DFT results

PBEsol predicts that MgLa2GeO6 (R-3) (+2% uniaxial strain along [11-20]) has a lowest zone-center optical phonon frequency (negative if imaginary) of 16.58 cm⁻¹, an average electronic part of the relative permittivity of 4.782 and a n_avg (long-wavelength limit, mean over directions) of 2.187.